{"compound": "8H-zinc sulphide", "method": "r2SCAN+D4", "average high-frequency dielectric constant": 5.419, "orientationally averaged refractive index in the long-wavelength limit": 2.328, "optical anisotropy Δn (n_e − n_o)": 0.006, "experiment": "ZnS (phase not stated): electronic permittivity 5.13 (single crystal, square of refractive index extrapolated to long wavelength, prism refraction), refractive index 2.356 (298 K); ZnS (wurtzite, P63mc): size of the birefringence 0.02"}
{"compound": "Ca4AsPF2", "space_group": "Pmm2", "method": "DFT-LDA", "remark": "doubtful", "average high-frequency dielectric constant": 7.269, "orientationally averaged refractive index in the long-wavelength limit": 2.696}